Formula & Case & Theory & Remark & Reaction energy for chemisorption from the gas, with reaction at the surface (negative = exothermic) [eV] \\
\hline
AsH3 adsorbed on bare β-Si3N4(0001) & coverage 0.67 per nm², reacted: split into AsH (on N and Si), H (on Si) and H (on N), 2 As-H bonds opened & rev-vdW-DF2//r²SCAN+rVV10 & not checked against measurements; the surface is metastable, as it has a lower form; other products may be lower & -3.45 \\
OH adsorbed on α-cristobalite SiO2(101) with 4.9 Si-H per nm² & coverage 0.61 per nm², reacted: its O on 1 Si, H came loose from the slab, and in the surface 1 Si-H bond opened & rev-vdW-DF2//r²SCAN+rVV10 & not checked against measurements; other products may be lower & -1.72 \\
ZrCl$_4$/GaN(10$\bar{1}$0) with Ga–F capping on every top Ga and N–H capping on every top N & coverage 1.01 per nm², reacted: ZrFCl4 (with F from the surface, on F and Ga) & ωB97M-V//r²SCAN+rVV10 & not checked against measurements; other products may be lower & -1.83 \\
InMe3 adsorbed on Si(111), with one OH on each top Si atom & coverage 0.87 per nm², reacted: split into InC2H7O (with OH from the surface, unbound) and CH3 (on Si), 1 In-C bond opened & rev-vdW-DF2//r²SCAN+rVV10 & not checked against measurements; an idealized termination; other products may be lower & -1.07 \\
Zr(NEtMe)4 adsorbed on Si0.5Ge0.5(100), with OH on each dimer's Si and H on its Ge, on alternate sides of the row & coverage 0.41 per nm², reacted: ZrC12H33N4 (with H from the surface, on O) & rev-vdW-DF2//r²SCAN+rVV10 & not checked against measurements; one random arrangement of the alloy; other products may be lower & -2.18 \\
WF6 adsorbed on AlN(10-10), with one OH on each top Al and one H on each top N & coverage 1.08 per nm², reacted: WOF6 (with O from the surface, on Al) & ωB97M-V//r²SCAN+rVV10 & not checked against measurements; the surface is metastable, as it has a lower form; other products may be lower & -1.53 \\
Ge(100)-(2×1) with one Cl on each dimer atom and adsorbed NO & coverage 0.78 per nm², reacted: its N on 2 Ge, inserted into a surface bond, and in the surface 1 Ge-Ge bond opened & HSE06-D3//r²SCAN+rVV10 & not checked against measurements; other products may be lower & -0.35 \\
SiH$_2$I$_2$ adsorbed on fluorinated bixbyite Y$_2$O$_3$(111) with 3.1 bridging F per nm² & coverage 0.52 per nm², reacted: split into SiH2I (on O and Y) and I (on Y), 1 I-Si bond opened & rev-vdW-DF2//r²SCAN+rVV10 & not checked against measurements; other products may be lower & -2.95 \\